At the MACE-MPA-0 (machine-learned potential) level, Nb4V3C2N5 (Imm2) shows an E_f of -0.83 eV atom⁻¹.
At the vdW-DF-cx level, the La-Co-Ir compound LaCoIr (Imma) shows an E_f of -0.42 eV atom⁻¹.
At the PET-OMat-S (machine-learned potential) level, MgSc2Ge2 (P4/mbm) shows an E_f of -0.70 eV atom⁻¹.
According to mBEEF, ordered In0.6Ga0.4As (C2) (remark: doubtful: it includes the strain energy of another functional's geometry) has an E_f of -0.36 eV atom⁻¹.